Calculated properties

1. lone Sb adatom at a step of Al(100) whose edge runs along a close-packed row: transition-state theory on r²SCAN+rVV10 (remark: this method missed its lab check on barriers) hopping rate per path along the step edge, at its foot, at 25 °C 150000 s⁻¹, hopping rate per path along the step edge, at its foot, at 100 °C 4.1e+06 s⁻¹, hopping rate per path along the step edge, at its foot, at 250 °C 1.8e+08 s⁻¹, hopping rate per path along the step edge, at its foot, at 400 °C 1.5e+09 s⁻¹
2. single Zn adatom at an A step (with a square microfacet) of Ag(111): transition-state theory on PBEsol with r²SCAN+rVV10's prefactor (remark: the same calculation in r2SCAN+rVV10 missed its lab check on barriers) hopping rate per path along the step edge, at its foot, at 25 °C 9.6e+06 s⁻¹, hopping rate per path along the step edge, at its foot, at 100 °C 1.3e+08 s⁻¹, hopping rate per path along the step edge, at its foot, at 250 °C 2.5e+09 s⁻¹, hopping rate per path along the step edge, at its foot, at 400 °C 1.3e+10 s⁻¹
3. a single Cu adatom at a B step (with a triangular microfacet) of Os(0001): transition-state theory on RPBE with r²SCAN+rVV10's prefactor (remark: the same calculation in r2SCAN+rVV10 missed its lab check on barriers) hopping rate per path along the step edge, at its foot, at 25 °C 68000 s⁻¹, hopping rate per path along the step edge, at its foot, at 100 °C 2.1e+06 s⁻¹, hopping rate per path along the step edge, at its foot, at 250 °C 1.1e+08 s⁻¹, hopping rate per path along the step edge, at its foot, at 400 °C 9.2e+08 s⁻¹
4. isolated Hf adatom at the B-type step (triangular microfacet) on Cu(111): transition-state theory on PBEsol with r²SCAN+rVV10's prefactor (remark: the same calculation in r2SCAN+rVV10 missed its lab check on barriers; the adatom is metastable, as it's lower once it enters or rearranges the surface) hopping rate per path along the step edge, at its foot, at 25 °C 2.5e+08 s⁻¹, hopping rate per path along the step edge, at its foot, at 100 °C 1.4e+09 s⁻¹, hopping rate per path along the step edge, at its foot, at 250 °C 1.1e+10 s⁻¹, hopping rate per path along the step edge, at its foot, at 400 °C 3.2e+10 s⁻¹